| Formula | Space group | System | Method | Remark | Result |
|---|---|---|---|---|---|
| Ga₃Al₂P₃Sb₂ | Cm, no. 8 | point defect Cuᵢ⁰, relative to the pure elements, supercell of 30 atoms | LDA | doubtful: it includes the strain energy of another functional's geometry | defect formation energy 1.6 eV |
| CuCoGaO₄ | Imma, no. 74 | point defect Mn_{Co}, 1 of 4 replaced | PBEsol | not the ground state | density of states within about 0.4 eV of the Fermi level 0.549 states/eV per atom; spin polarisation near the Fermi level 5.43 %; net spin moment of the cell 10.67 μB; largest spin moment on one atom 3.027 μB |
| Ba₂MgGe₂O₇ | P4̄2₁m, no. 113 | point defect B_{Ge}, 1 of 4 replaced | PBE0 | doubtful | calculated widest gap near the Fermi level 3.098 eV |
| γ′-Ni3Al | Pm-3m | Au substituting for Al, 1 in 8 | PBEsol | - | density of states within about 0.4 eV of the Fermi level 1.072 states/eV per atom; spin polarisation near the Fermi level -26.51 %; largest spin moment on one atom 0.284 μB |
| La₂Pt₅Zn₅ | Pmmm, no. 47 | point defect Va_{Pt}⁰ (next to 4 Pt and 4 Zn), 24-atom supercell | PBEsol | - | density of states within about 0.4 eV of the Fermi level 0.457 states/eV per atom |
| Fe₃Co₄PdB₈ | P1, no. 1 | - | r²SCAN | - | density of states within about 0.4 eV of the Fermi level 0.450 states/eV per atom; spin polarisation near the Fermi level -36.49 %; largest spin moment on one atom 1.712 μB |
| BaCu4As2 | R-3m | S substituting for As, 1 in 8 | rev-vdW-DF2 | - | density of states within about 0.4 eV of the Fermi level 0.278 states/eV per atom |
| ZnIn₂SSe₃ | P1, no. 1 | point defect I_{Se} (site 2 of 3), 1 of 15 replaced | mBEEF | doubtful: it includes the strain energy of another functional's geometry | substitution energy 1.4 eV |